* non-crystalline InGaZnO4, Zn atom (neighbours O at 1.97, 1.98, 2.05, 2.25 and 2.29 Å; nearest metal Ga at 2.92 Å), melt-quench model no. 4, without defects: DFT (r2SCAN) (remark: not checked against measurements; a learned potential made the glass) initial-state contribution to the Zn 1s binding energy shift from the average over Zn atoms in the defect-free film 0.12 eV